DFT results

transition-state theory on HSE06-D3(BJ)//r²SCAN+rVV10 predicts that the reaction SiCl2(g) + Cl* → SiCl3* (insertion in a surface bond) at a surface Si atom on Si$_{0.5}$Ge$_{0.5}$(001) 2×1, Cl-covered, strained to Si, −2.0% (cell cross-section 2.36 nm² parallel to the surface) (remark: not checked against measurements; one random arrangement of the alloy) has a log10 of the gas-surface reaction rate in s⁻¹ per free site at a reactant gas pressure of 1 Torr and 400 °C of 1.0, a log10 of the gas-surface reaction rate in s⁻¹ per free site at a reactant gas pressure of 1 Torr and 600 °C of 1.1, a log10 of the gas-surface reaction rate in s⁻¹ per free site at a reactant gas pressure of 1 Torr and 800 °C of 1.2, a log10 of the gas-surface reaction rate in s⁻¹ per free site at a reactant gas pressure of 1 Torr and 1000 °C of 1.3, a log10 of the rate constant in s⁻¹ from the adsorbed state at 400 °C of 9.0 and a log10 of the rate constant in s⁻¹ from the adsorbed state at 600 °C of 9.6. HSE06 predicts that an interstitial P atom in 2H-MoSe$_{2}$ in #194 (remark: a lower state may be missing; this method missed its lab check on levels) has an emission FWHM at 300 K for electron capture in charge state 0 of 0.17 eV. RPBE//rev-vdW-DF2 gives H$_{2}$(ads) → 2 H(ads) on Ir(111) with 7.8 preadsorbed F atoms per nm² (1.03 nm² of surface per periodic cell) (remark: an adsorbed state may be short-lived) a reaction barrier measured from the adsorbed reactant of 0.09 eV. B2GP-PLYP-D3(BJ)//ωB97X-D3(BJ) predicts that the gas-phase dissociative ionization e⁻ + AsS → As⁺ + S + 2 e⁻ (remark: not checked against measurements; an atom's spin-orbit lowering may be too small) has an E$_{th}$ (thermochemical, 0 K) of 13.60 eV. ωB97X-D3(BJ) predicts that gaseous IrMeCl⁻ (singlet, rearranged, anion of: chloro(methyl)iridium) (remark: a ground state's spin is unsure) has a zero-point energy of 0.865 eV, a lowest vibrational frequency in the harmonic approximation of 59 cm^-1 and a highest vibrational frequency in the harmonic approximation of 3009 cm^-1. RPBE//rev-vdW-DF2 predicts that the reaction HCOOH* → HCOO* + H* on Mo(110) precovered with 8.9 Cl per nm² (1.12 nm² cell) (remark: not checked against measurements; the layer rearranges into a higher form than its reference, and a lower one may exist) has a reaction energy with each species adsorbed separately of 0.84 eV. r²SCAN+rVV10 gives a ferroelectric o-phase (Pca21) Hf$_{0.5}$Zr$_{0.5}$O$_{2}$ (001) layer between two grounded Ti-terminated TiN (111) contacts (8 cation planes thick, ordered alloy, rock-salt TiN strained to fit the film, abrupt single-domain model, polarization counted from cubic fluorite, with 1/2 O removed for each outermost cation at its top interface, polarized toward the top interface, at the interface that the polarization points toward) (remark: not checked against measurements; the film became distorted at an interface; the film reconstructed here) an interplanar distance from the film's interfacial cation layer to the nearest electrode plane of 2.57 angstrom, a vertical buckling in the electrode's terminating layer at the interface of 0.16 angstrom, a total Bader charge in the interface-side half of the electrode slab of 3.14 e/nm², an average Bader charge per O atom in the film's outermost O layer of -1.45 e and a largest outward offset of the film's O from its terminal cation layer of 1.25 angstrom. PBEsol on HSE06 geometries predicts that an interstitial Au atom in β-Si$_{3}$N$_{4}$ (charge -2, spin 1/2, about Cs symmetry, nucleus: Si with 4 N at 1.69 to 1.75 Å, 3.17 Å from the atom with the most spin, mean of 2 alike) (remark: this charge is never the stable one; the isotropic part lacks core polarization) has a ²⁹Si Fermi contact term of -60.8 MHz and an axial spin-dipolar term b of the ²⁹Si A-tensor (A∥ = a$_{iso}$ + 2b) of -2.81 MHz. ωB97X-D3(BJ) gives the gas-phase reaction MoH2Cp2 + Si(OH)4 → MoH2(OSi(OH)3)Cp + CpH (second reactant: a molecular model of a silanol, in a model with no Si-H; surface modeled: silica) a ΔS‡ (298 K, 1 bar, singlet path, vs. separated reactants) of -181.6 J/(mol K) and a zero-point vibrational energy contribution to the enthalpy of activation from separated reactants along the singlet path of -6.7 kJ/mol. LAK on r²SCAN geometries gives an O atom (bonded to 2 In and 1 Ga at 1.82 to 2.16 Å) in amorphous indium-gallium oxide (1:1 In:Ga) (defect-free, melt-quenched sample 2) (remark: such values missed their lab check; a learned potential made the glass) an oxygen-17 quadrupolar coupling C_Q of 4.79 MHz. PBEsol on rescaled r²SCAN geometries predicts that O diffusing interstitially in hexagonal Hf in #194 (remark: the same calculation in r2SCAN missed its lab check on diffusivities) has an E$_{m}$ (3D diffusion, without ZPE) of 2.19 eV and an E$_{m}$ for 3D diffusion (incl. r2SCAN ZPE) of 2.18 eV. r²SCAN+rVV10//rev-vdW-DF2 predicts that AlH$_{2}$F surface species on a RuAl(100) slab with aluminum termination (remark: the same calculation in rev-vdW-DF2 missed its lab check on binding energies) has a G$_{ads}$ (harmonic), 10 Pa, 200 °C of -1.32 eV, a G$_{ads}$ (harmonic), 10 Pa, 300 °C of -1.05 eV and a G$_{ads}$ (harmonic), 10 Pa, 400 °C of -0.79 eV.